Computed values

GFN1-xTB (tight binding) run on AlB5P6 [Cm], -1.6% uniaxial strain along [100] finished: hole mass (harmonic mean over directions) = 0.234 m_e, energy relative to the unstrained cell = 2.569 meV/atom, uniaxial stress, positive in tension = -3.831 GPa